{"compound": "α-Si₃N₄", "system": "Ba_Si, on the 6c site with 4 N neighbours at a mean 1.74 Å", "method": "r²SCAN with HSE06 band edges + a polaron self-interaction correction", "remark": "a charge may not be stable; such peaks were too low in GaN", "Eem (radiative e⁻ capture, initial charge -1) [eV]": 2.08}
{"compound": "ferroelectric orthorhombic ZrO₂", "system": "Liᵢ", "method": "r²SCAN with HSE06 band edges + a polaron self-interaction correction", "remark": "the carriers may be the host's own; a lower state may be missing; such peaks were too low in GaN", "PL peak position for radiative hole capture by the 0 charge state [eV]": 3.89}